Simulation summary

a-InGaZnO4 (low density, 5.53 g/cc), O atom (of a hydroxyl; neighbours In at 2.18 Å (which has 6 O), In at 2.25 Å (6 O); H at 0.967 Å; 0.97 Å from the defect) at interstitial H (charge +1; as a hydroxyl; nearest metals In at 2.7 Å, In at 2.8 Å, In at 3.0 Å, Ga at 3.2 Å and Ga at 3.3 Å), 1 eV smearing, energy calibration from the experimental ZnO peak position by LAK with a full core hole on r²SCAN geometries (remark: such values missed their lab check; a learned potential made the glass; includes a lasting rearrangement of the glass) => O K-edge absorption onset at a cross section of 0.25 Mb 532.65 eV, normalized first moment of the O K-edge XAS spectrum over 528–548 eV 538.99 eV, photon energy of the 1st of 3 absorption maxima at the oxygen K edge 534.8 eV, energy position of oxygen K-edge XANES peak 2 of 3 538.7 eV, position of the 3rd of 3 oxygen K-edge X-ray absorption peaks 540.2 eV